Simulation summary

YHF2 in P4/mmm was studied in SevenNet-l3i5 (machine-learned potential), where its lowest ω_opt(Γ) (< 0 if imaginary) equals 64.57 1/cm.
hexagonal ScZn2Se3F in P-6m2, no. 187 was studied in PET-MAD-S 1.6 (machine-learned potential), where its lowest ω_opt(Γ) (< 0 if imaginary) equals 54.29 1/cm.
orthorhombic ScGe2TaO6 in Amm2, no. 38 was studied in MACE-MPA-0 (machine-learned potential), where its lowest ω_opt(Γ) (< 0 if imaginary) equals 73.13 1/cm.
Within PET-MAD-S 1.6 (machine-learned potential), cubic Ba3WS6 in Fm-3m, no. 225 is found to have a lowest ω_opt(Γ) (< 0 if imaginary) of -113.2 1/cm.
trigonal MgHgSeTe in P3m1, no. 156 was studied in PET-OMat-S (machine-learned potential), where its lowest ω_opt(Γ) (< 0 if imaginary) equals 32.96 1/cm.
rhombohedral PbSc2B2O7 in R32, no. 155 was studied in MACE-MPA-0 (machine-learned potential), where its lowest ω_opt(Γ) (< 0 if imaginary) equals 41.44 1/cm.
A sheet of Sc2SeTe2 was studied in PET-MAD-S 1.6 (machine-learned potential), where its lowest ω_opt(Γ) (< 0 if imaginary) equals 51.68 1/cm.
Within rev-vdW-DF2, K2PdCl4 in P4/mmm (-0.75% biaxial strain in the (001) plane) is found to have a lowest ω_opt(Γ) (< 0 if imaginary) of 87.59 1/cm.